Calculated properties

Q: What does PBEsol ΔSCF on r2SCAN+rVV10 geometries give for a surface Ru atom (bonded to H and 9 Ru; level with the adsorbate-free surface's top heavy atom; one of 3 alike) beside reacted HCl (split into Cl (on Ru) and H (on Ru)) on clean (0001) surface of ruthenium (coverage 0.99 per nm²) (remark: other products may be lower)?
A: The E_B(Ru 3d5/2) (E_F = 0, calibrated to one experimental line) is 279.70 eV and the binding energy offset of the ruthenium 3d5/2 photoemission peak from the substrate's own peak is -0.30 eV.